First-principles data

compound & case & functional & remark & result \\
\hline
amorphous InGaZnO4 of low density (5.24 g/cm³) & In atom (neighbours O at 2.07, 2.07, 2.13, 2.18 and 2.25 Å; nearest metal Ga at 2.92 Å; 4.97 Å from the defect) at an O vacancy (charge +1; the missing O was bonded to 1 In and 2 Zn; nearest metals Zn at 2.0 Å, In at 2.2 Å, Zn at 2.9 Å, Ga at 3.1 Å and Ga at 3.3 Å) & HSE06 on r2SCAN geometries & not checked against measurements; a learned potential made the glass; it may ionize in a larger cell; this method's Ga and In couplings were 30 to 70% too small in two measured radicals; the isotropic part lacks core polarization; this form is never the stable one in HSE06 & isotropic hyperfine constant A_iso of ¹¹⁵In 244 MHz; smallest-magnitude principal value of the ¹¹⁵In hyperfine tensor 241 MHz; principal hyperfine parameter Aii of ¹¹⁵In (second largest in magnitude) 241 MHz; principal value of A(¹¹⁵In) with the largest magnitude 249 MHz \\
amorphous SiO2 with 4.1 OH/nm² & full inhibitor layer of butanethiol (bound by BuSH + OH* → C4H9S* + H2O), 1.45 nm² supercell, coverage of 3.4 molecules/nm² & r2SCAN+rVV10 & one patch of a glass that a learned potential made; the full layer is unfavourable at 200 °C and 100 Pa; the slab has a lower form; this layer may not form & largest opening diameter after removal of the most weakly bound molecule 2.4 Å; van der Waals surface coverage 0.94; maximum pinhole diameter 1.6 Å; ⟨z_top⟩ of the adsorbed molecules relative to the surface 3.5 Å \\
gas-phase reaction Hf(N(CH3)2)3Cp → Hf(N(CH3)2)2Cp + N(CH3)2 & - & a collision-limit estimate on PBE0-D3(BJ) with Lindemann falloff & not checked against measurements & log10 of an upper bound on the rate constant in s⁻¹ at 300 °C, in 100 Pa of N2 -12.4 \\
(100) facet of TiN, N/Ti-terminated, with adsorbed OH & surface cell area 1.07 nm² & rev-vdW-DF2 & not checked against measurements & average formation energy per adsorbate at a coverage of 0.9 nm⁻², relative to gas-phase H2O and H2 -0.93 eV; average formation energy per adsorbate at a coverage of 3.7 nm⁻², relative to gas-phase H2O and H2 -1.08 eV; average formation energy per adsorbate at a coverage of 5.6 nm⁻², relative to gas-phase H2O and H2 -1.06 eV; average formation energy per adsorbate at a coverage of 7.5 nm⁻², relative to gas-phase H2O and H2 -1.04 eV; average formation energy per adsorbate at a coverage of 9.3 nm⁻², relative to gas-phase H2O and H2 -1.03 eV; average formation energy per adsorbate at a coverage of 11.2 nm⁻², relative to gas-phase H2O and H2 -1.00 eV \\
wurtzite aluminum nitride & nitrogen–hydrogen complex (N(i)–H(i)), charge -1, spin 1/2, about Cs symmetry, nucleus: N with 1 H at 1.01 Å and 3 Al at 1.78 to 1.95 Å, part of the defect, 2.0 Å from the atom with the most spin & PBEsol on HSE06 geometries & this charge is never the stable one & isotropic hyperfine parameter A_iso of ¹⁴N 101 MHz; ¹⁴N anisotropic hyperfine constant b (A∥ = a + 2b) 8.93 MHz; e²Qq/h (¹⁴N) 3.46 MHz; ∫(ρ↑ − ρ↓) dV over the atom's Voronoi cell 0.178 electrons \\
Zn vacancy with added 2 H near the interface of amorphous Al2O3 on amorphous InGaZn4O7 & within non-crystalline InGaZn4O7, 2.4 Å from interface no. 1 & r2SCAN & one site in one model; includes a wider rearrangement of the stack; not checked against measurements & energy gained by binding 2 separate interstitial H atoms from 6.9 Å into a-InGaZn4O7 (positive if bound), EF at the top of the a-InGaZn4O7 valence band 0.99 eV; binding energy (positive if bound) relative to 2 separate atoms of interstitial H 6.9 Å into the amorphous InGaZn4O7, Fermi level at mid-gap of amorphous InGaZn4O7 0.99 eV; binding energy of 2 H atoms relative to separate interstitials 6.9 Å into amorphous InGaZn4O7 (positive if bound), Fermi level at the amorphous InGaZn4O7 conduction-band edge 0.99 eV \\
an O vacancy in amorphous In-Ga-Zn oxide (In:Ga:Zn = 3:2:1) & - & HSE06 (relaxed in HSE06) & a learned potential made the glass; not checked against measurements & σ_sites of the minimum single-hop vacancy hopping barrier, q = +2 0.37 eV \\
5-layer stack of BN in Ab Ca Bc Cb Bc stacking & stacking sequence read from the bottom up, capital letters denote anions & rev-vdW-DF2 & not checked against measurements & mean electrostatic potential at the atomic positions in layer 2 referenced to that in layer 1 (bottom layer counted first) -108.2 mV; mean electrostatic potential at the atomic positions in layer 3 referenced to that in layer 2 (bottom layer counted first) -137.0 mV; mean electrostatic potential at the atomic positions in layer 4 referenced to that in layer 3 (bottom layer counted first) -3.7 mV; mean electrostatic potential at the atomic positions in layer 5 referenced to that in layer 4 (bottom layer counted first) -28.7 mV \\
isolated system of one neutral gallium atom and one neutral tungsten atom & lowest-energy electronic solution found, vs. two non-interacting atoms & scalar-relativistic Hartree-Fock & not checked against measurements; lacks spin-orbit coupling, which matters here & interaction energy at a separation of 1 Å 174.9 eV; interaction energy at a separation of 1.1 Å 112.2 eV; interaction energy at a separation of 1.2 Å 73.05 eV; interaction energy at a separation of 1.3 Å 48.35 eV; interaction energy at a separation of 1.4 Å 32.56 eV; interaction energy at a separation of 1.5 Å 22.30 eV \\
Nb segregated at the Σ7 (21-30)[0001] symmetric tilt grain boundary in hcp Ru & A = 0.61 nm² per solute & r2SCAN & this method missed its lab check & minimum segregation energy over all sites, relative to a substitutional site in bulk Ru (negative if bound) -1.15 eV \\
gas-phase oxidative addition Cu(hfac) + H2 → CuH2(hfac) & hfac: hexafluoroacetylacetonate & r2SCAN-D4 on a saddle from the learned potential OrbMol-v2 & not checked against measurements; DFT didn't confirm this saddle & transition-state electronic energy relative to the separated reactants (triplet path, step 2 of 2) 233.1 kJ/mol \\
amorphous oxide with a metal composition of In:Ga:Zn = 10:1:1 & In atom (bonded to 4 O; 2.97 Å from the defect) at interstitial H (charge -1; as a hydroxyl; nearest metals Zn at 2.5 Å, In at 2.6 Å, In at 2.6 Å, In at 3.0 Å and In at 3.3 Å) & HSE06 on r2SCAN geometries & such values missed their lab check, which had only other elements; a learned potential made the glass; it may ionize in a larger cell; metals trap two of the electrons, and in HSE06 such forms are almost never as stable as charge +1 & C_Q(¹¹⁵In) -278 MHz \\